crystal & symmetry & theory & heat of formation [eV/atom] \\
\hline
Sn4Zn4La3Na & P-6m2, #187 & GGA-PBEsol & -0.53 \\
TbLiSe2 & R-3m, #166 & r²SCAN & -1.96 \\
TiCu6Si2S9 & Imm2, #44 & r²SCAN & -0.67 \\
Ti5Ge4 & Pnma, #62 & r²SCAN & -0.74 \\
Zr2LiGe2PS & P4/nmm, #129 & r²SCAN & -1.08 \\
InSc2CuS4 & P2/m, #10 & r2SCAN+rVV10 & -1.51 \\
Al2BiLaO6 & R3, #146 & r²SCAN & -2.95 \\
PtNb2Se6 & P-3m1, #164 & r²SCAN & -0.80 \\